Simulation summary

Task: estimate the transition-state theory on CCSD(T)//PBE0-D3(BJ) result for the gas-phase reaction AlEt3 + H2S → AlEt2(SH) + C2H6 (remark: not checked against measurements; the barrier from the reactants' complex may be much higher).
Answer: log10 of the rate per molecule in s⁻¹ under 100 Pa of the co-reactant (200 °C) 0.2, log10 of the rate per molecule in s⁻¹ under 100 Pa of the co-reactant (300 °C) 0.6 and log10 of the rate per molecule in s⁻¹ under 100 Pa of the co-reactant (400 °C) 0.9

Task: estimate the transition-state theory on optB88-vdW//r²SCAN+rVV10 result for the reaction [C5H9O2]* + Hf(NMe2)4 → NMe2* + [C5H9O2]Hf(NMe2)3 (Hf(NMe2)4 = tetrakis(dimethylamido)hafnium) at a full inhibitor layer of pivalic acid (bound by tBuCOOH + NH2* → C5H9O2* + NH3; 3.4 per nm²) on a-Si3N4 with an areal density of 4.3 per nm² for NH2 and 4.3 per nm² for NH (1.16 nm² supercell, gas pressure 10 Pa) (remark: not checked against measurements; from a constrained structure, not a true saddle; its edge-sharing tetrahedra may be unusually reactive; one patch of a glass that a learned potential made; other bonds change too; the slab has a lower form; with estimated vibrations).
Answer: Arrhenius activation energy of the reaction from the adsorbed state (250 °C) 5.70 eV, log10 of the rate constant of the reaction from the adsorbed state in s⁻¹ (250 °C) -46.4 and log10 of the reaction probability per collision (250 °C) -58.0

Q: What does RPBE on rescaled PBEsol geometries give for the close-packed step with a triangular microfacet (type B) between (111) terraces of copper (Fm-3m, #225) (no reconstruction, monolayer-high, from the (553) vicinal surface with 9.5 Å wide terraces) (remark: such dipoles came out smaller than the few measured ones)?
A: The step dipole moment per period (positive if it lowers the work function) is 0.132 D.

Q: What does PBEsol give for one adsorbed Rh atom on an Ru(0001) substrate (remark: the same calculation in r2SCAN+rVV10 missed its lab check on metal adatoms)?
A: The adsorption energy from the free atom (negative if bound) is -5.714 eV.

Task: estimate the B2GP-PLYP-D3(BJ)//ωB97X-D3(BJ) result for the gas-phase dissociation FeCpCl(CO)2 → FeCp(CO)2 + Cl (remark: not checked against measurements; spin-contaminated).
Answer: bond dissociation energy at 0 K 2.78 eV

Q: What does ωB97M-V/SMD//B3LYP-D4 with no outer waters give for aqueous [Sn(C3H2O4)(OH)4]²⁻ (octahedral, singlet, ligand bound by 2 carboxyl O; ligand, in any protonation state: malonate)?
A: The intrinsic atomic orbital charge on Sn is 1.92 e, the intrinsic atomic orbital charge on the malonate ligand is -1.47 e, the mean intrinsic atomic orbital charge per hydroxide ligand is -0.61 e and the intrinsic atomic orbital charge on the most positive H is 0.381 e.

Task: estimate the HSE06 on r²SCAN+rVV10 geometries result for polar orthorhombic (Pca21) ZrO2 with La on 6.25% of the cation sites and compensating vacancies on 1.56% of the O sites ((111) film at -1% biaxial strain, one quasi-random Zr30La2O63 cell) (remark: not checked against measurements).
Answer: calculated band gap (counting any defect levels) 4.90 eV

Q: What does PBEsol ΔSCF on HSE06 geometries give for a Ga atom (bonded to 4 O at 1.83 to 1.85 Å; 5.9 Å into the amorphous InGaZnO4 from the interface) in a stack of a-HfO2 on a-InGaZnO4 (remark: atoms' shifts narrowly missed their lab check; one small model of the interface)?
A: The core-level Ga 2p binding-energy shift (relative to the mean line inside the amorphous InGaZnO4) is -0.12 eV, the initial-state part of the Ga 2p shift (relative to the mean line inside the amorphous InGaZnO4) is -0.10 eV and the final-state (screening) part of the Ga 2p shift (relative to the mean line inside the amorphous InGaZnO4) is -0.02 eV.

Task: estimate the transition-state theory on r²SCAN+rVV10 result for the reaction SiMe(NMe2)3 → SiMe(NMe2)2* + NMe2* (SiMe(NMe2)3 = tris(dimethylamino)(methyl)silane) on clean (110) facet of Mo (1.12 nm² supercell, gas pressure 10 Pa) (remark: this method missed its lab check on sticking probabilities; the saddle may be that of another motion).
Answer: log10 of the prefactor of the reaction from the adsorbed state in s⁻¹ (250 °C) 12.7, log10 of the rate constant of the reaction from the adsorbed state in s⁻¹ (250 °C) 12.8, log10 of the reverse rate constant in s⁻¹ (250 °C) -4.8 and log10 of the reaction probability per collision (250 °C) 0.0

Q: What does PBEsol give for the band of the O-H stretch of weakly hydrogen-bonded OH bonded to two Al and Hf (2 modes per cell) at the reacting site after the step O-H* + O-HfCl3* → (O)2HfCl2* + HCl (earlier: HfCl4 binds at O-H and loses Cl as HCl) on hydroxyl-terminated α-Al2O3(0001) (15.3 μ-OH/nm²) (computational cell 1.4 nm² in area) (remark: not checked against measurements; the product may have lower forms; rough, from few k-points)?
A: The infrared intensity (per cell, summed over both in-plane directions) is 590 km/mol.

Q: What does ωB97X-D3(BJ) give for gaseous NH2F (name: fluoroamine)?
A: The zero-point energy is 0.759 eV.

Q: What does LAK on r²SCAN geometries give for an O atom (bonded to 2 In and 2 Zn; 2.42 Å from the defect) at interstitial H (charge -1; as a hydroxyl; nearest metals Zn at 2.3 Å, Zn at 2.4 Å, Zn at 2.8 Å, Zn at 2.8 Å and In at 2.8 Å) in amorphous In-Ga-Zn-O (In:Ga:Zn = 5:1:6) (remark: such values missed their lab check; a learned potential made the glass; it may ionize in a larger cell; metals trap two of the electrons, and in HSE06 such forms are almost never as stable as charge +1; includes a lasting rearrangement of the glass)?
A: The quadrupole coupling C_Q of ¹⁷O is -1.79 MHz.